When AlB₂As₃ (P6̄m2, #187) (at a pressure of 2 GPa) is calculated with LDA, the mean density of states in a window of roughly ±0.4 eV centred on EF is 0.255 states/eV per atom.
We ran GW (G0W0 from PBE) on ordered Hf₀.₅Zr₀.₅O₂ (P4̄m2, #115) and found that its calculated band gap is 5.9 eV.
When In4TeSe2S (P3m1) is calculated with PBE+D3(BJ), the cell volume per atom is 30 A^3/atom.
When Cd2ZnN2 (I4/mmm) is calculated with MACE-MPA-0 (machine-learned potential), the arithmetic mean of the Voigt and Reuss shear moduli is 25.14 GPa, the Hill-averaged Young's modulus is 69.82 GPa, the second-order elastic constant C11 is 172.6 GPa, the second-order elastic constant C12 is 88.26 GPa, the second-order elastic constant C13 is 57.03 GPa and the second-order elastic constant C33 is 190.1 GPa.